- amorphous In-Ga-Zn oxide (In:Ga:Zn = 2:2:1), O atom (bonded to 1 In, 1 Ga and 2 Zn at 1.87 to 2.27 Å), defect-free, quenched sample 6: r2SCAN meta-GGA (remark: such values missed their lab check; a learned potential made the glass) quadrupole coupling C_Q of ¹⁷O -3.62 MHz, field-gradient asymmetry η 0.27